Q: What does rev-vdW-DF2 give for Ir(acac)(CO)2 adsorbed on Ir(211) precovered with 2.2 B per nm² (1.82 nm² cell, acac: acetylacetonate)?
A: The minimum adsorbate–surface Ir–B distance is 2.02 Å, the shortest iridium-iridium bond from adsorbate to surface is 2.71 Å, the minimum adsorbate–surface C–Ir distance is 1.95 Å, the longest C-C bond length in the adsorbate is 1.50 Å, the Ir–O bond length in the adsorbate is 2.03 Å and the longest carbon-oxygen bond length in the adsorbate is 1.29 Å.